First-principles data

magnesium germanium arsenide (001)/indium phosphide (100) stack by r2SCAN+rVV10 → shortest interatomic distance across the interface 2.35 Å, interface dipole potential step ΔV -0.853 eV